Simulation summary

crystal, space group, theory, cell volume per atom [Å³/atom]
Ca3Ga2O6, I4/mmm, PBEsol, 12.2